Computed values

Crystal & Symmetry & Case & Method & Calculated band gap [eV] \\
\hline
tetragonal BePbSb2 & I-42d & +1% biaxial strain parallel to (100) & HSE & 0.00 \\